DFT results

| Compound | System | Theory | Remark | Defect level (+1/0) above E_V of a-ZrO2 [eV] |
|---|---|---|---|---|
| V_O defect in the interface region of a-ZrO2 on a-Al2O3 | 3.2 Å into the amorphous ZrO2 from interface 1, at a site bonded to 3 Zr | HISS | one site in one model; a metastable level in HSE06; the glass itself may hold the carrier; the same calculation in HSE06 missed its lab check | 5.00 |
| V_O defect in the interface region of a-ZrO2 on a-SiO2 | 1.2 Å into the amorphous ZrO2 from interface 1 | TASK | one site in one model; a metastable level in HSE06; the same calculation in HSE06 missed its lab check | 3.37 |